Computed values

compound, case, theory, remark, initial-state In 1s core-level shift (CLS) from the mean In binding energy in the defect-free film [eV], defect-induced initial-state shift in the In 1s binding energy of the same atom [eV]
amorphous oxide of In and Ga in the atomic ratio 3:1, "In atom (with a share of the trapped electrons; neighbours O at 2.23, 2.27, 2.32, 2.35 and 2.39 Å; nearest metal In at 2.86 Å; 1.78 Å from the defect) at an O vacancy with one H 3.2 Å away (charge -1; as H on metal; the missing O was bonded to 4 In; the metals nearest to the vacant site are In at 1.8 Å, In at 1.8 Å, In at 2.4 Å, In at 3.8 Å and In at 3.8 Å)", r²SCAN, "not checked against measurements; a learned potential made the glass; metals trap two of the electrons, and in HSE06 such forms are almost never as stable as charge +1; without the cell's charged background, about 0.2 eV higher per unit of positive charge; with the core hole its sign may differ", 0.41, 0.48
amorphous oxide of In and Zn in the atomic ratio 1:5, "In atom (bonded to 5 O; 3.35 Å from the defect) at an O vacancy holding one H (charge +1; as H on metal; the missing O was bonded to 4 Zn; nearest metals Zn at 1.9 Å, Zn at 2.0 Å, Zn at 2.2 Å, Zn at 2.3 Å and Zn at 2.7 Å)", r²SCAN, "not checked against measurements; a learned potential made the glass; without the cell's charged background, about 0.2 eV higher per unit of positive charge; with the core hole its sign may differ", 0.22, 0.03
non-crystalline In–Ga–Zn oxide with [In]:[Ga]:[Zn] = 1:1:4, "In atom (bonded to 6 O; 3.59 Å from the defect) at an O vacancy with one H 3.4 Å away (charge -1; as H on metal; the missing O was bonded to 1 Ga and 2 Zn; the metals nearest to the vacant site are Zn at 1.6 Å, Zn at 1.7 Å, Zn at 2.1 Å, Zn at 2.2 Å and Zn at 3.3 Å)", r²SCAN, "not checked against measurements; a learned potential made the glass; it may ionize in a larger cell; metals trap two of the electrons, and in HSE06 such forms are almost never as stable as charge +1; includes a lasting rearrangement of the glass; without the cell's charged background, about 0.2 eV higher per unit of positive charge; with the core hole its sign may differ", -0.51, 0.08
non-crystalline In–Ga–Zn oxide with [In]:[Ga]:[Zn] = 3:1:1, "In atom (bonded to 5 O; 3.82 Å from the defect) at interstitial H (charge -1; as H on metal; nearest metals Zn at 1.6 Å, In at 2.3 Å, In at 2.6 Å, Zn at 3.7 Å and Ga at 3.7 Å)", r²SCAN, "not checked against measurements; a learned potential made the glass; usually not the lowest form at this charge; includes a lasting rearrangement of the glass; without the cell's charged background, about 0.2 eV higher per unit of positive charge; with the core hole its sign may differ", -0.10, -0.02
amorphous oxide of In and Zn in the atomic ratio 1:1, "In atom (bonded to 5 O; 2.46 Å from the defect) at an O vacancy with one H 4.6 Å away (charge -1; as H on metal; the missing O was bonded to 3 In and 1 Zn; the metals nearest to the vacant site are In at 1.7 Å, In at 2.3 Å, In at 2.5 Å, In at 2.5 Å and Zn at 3.5 Å)", r²SCAN, "not checked against measurements; a learned potential made the glass; it may ionize in a larger cell; metals trap two of the electrons, and in HSE06 such forms are almost never as stable as charge +1; without the cell's charged background, about 0.2 eV higher per unit of positive charge; with the core hole its sign may differ", 0.13, -0.23
amorphous oxide of In and Ga in the atomic ratio 2:1, "In atom (bonded to 5 O; 3.94 Å from the defect) at an O vacancy holding one H (charge +1; as H on metal; the missing O was bonded to 2 In and 1 Ga; nearest metals In at 1.9 Å, Ga at 2.0 Å, In at 2.5 Å, In at 3.4 Å and In at 3.4 Å)", r²SCAN, "not checked against measurements; a learned potential made the glass; without the cell's charged background, about 0.2 eV higher per unit of positive charge; with the core hole its sign may differ", -0.23, 0.09
non-crystalline In–Ga–Zn oxide with [In]:[Ga]:[Zn] = 5:1:3, "In atom (bonded to 6 O; 3.84 Å from the defect) at an O vacancy with one H 3.8 Å away (charge -1; as H on metal; the missing O was bonded to 1 Ga and 2 Zn; the metals nearest to the vacant site are In at 1.6 Å, In at 1.8 Å, Zn at 1.9 Å, Zn at 3.5 Å and In at 3.6 Å)", r²SCAN, "not checked against measurements; a learned potential made the glass; it may ionize in a larger cell; metals trap two of the electrons, and in HSE06 such forms are almost never as stable as charge +1; without the cell's charged background, about 0.2 eV higher per unit of positive charge; with the core hole its sign may differ", -0.04, 0.04
non-crystalline In–Ga–Zn oxide with [In]:[Ga]:[Zn] = 3:2:1, "In atom (bonded to 6 O; 3.87 Å from the defect) at an O vacancy (charge 0; the missing O was bonded to 1 In and 2 Ga; nearest metals In at 1.7 Å, Ga at 1.8 Å, Ga at 2.6 Å, Ga at 3.1 Å and In at 3.8 Å)", r²SCAN, not checked against measurements; a learned potential made the glass; with the core hole its sign may differ, -0.15, -0.05
amorphous-phase In2O3, "In atom (bonded to 6 O; 3.87 Å from the defect) at an O vacancy with one H 3.8 Å away (charge -1; as H on metal; the missing O was bonded to 3 In; the metals nearest to the vacant site are In at 1.8 Å, In at 1.9 Å, In at 2.2 Å, In at 3.5 Å and In at 3.5 Å)", r²SCAN, "not checked against measurements; a learned potential made the glass; it may ionize in a larger cell; metals trap two of the electrons, and in HSE06 such forms are almost never as stable as charge +1; without the cell's charged background, about 0.2 eV higher per unit of positive charge; with the core hole its sign may differ", -0.10, 0.02
amorphous oxide of In and Ga in the atomic ratio 1:1, "In atom (bonded to 4 O; 3.78 Å from the defect) at an O vacancy holding two H (charge 0; as two H on metals; the missing O was bonded to 3 In and 1 Ga; nearest metals In at 1.9 Å, In at 2.1 Å, Ga at 2.4 Å, In at 2.5 Å and In at 3.9 Å)", r²SCAN, not checked against measurements; a learned potential made the glass; with the core hole its sign may differ, 0.39, 0.33
amorphous In-Ga-Zn oxide (In:Ga:Zn = 5:1:6), "In atom (bonded to 5 O and 1 H; to 5 O without the defect; 1.90 Å from the defect) at interstitial H (charge -1; as H on metal; nearest metals In at 1.8 Å, In at 1.9 Å, In at 2.8 Å, Ga at 3.1 Å and In at 3.5 Å)", r²SCAN, "not checked against measurements; a learned potential made the glass; usually not the lowest form at this charge; includes a lasting rearrangement of the glass; without the cell's charged background, about 0.2 eV higher per unit of positive charge; with the core hole its sign may differ", -0.35, -0.73
amorphous In-Ga-Zn oxide (In:Ga:Zn = 10:1:1), "In atom (bonded to 5 O; 3.66 Å from the defect) at interstitial H (charge +1; as a hydroxyl; nearest metals In at 2.6 Å, Ga at 2.7 Å, In at 2.7 Å, In at 3.3 Å and In at 3.4 Å)", r²SCAN, "not checked against measurements; a learned potential made the glass; includes a lasting rearrangement of the glass; without the cell's charged background, about 0.2 eV higher per unit of positive charge; with the core hole its sign may differ", 0.03, -0.02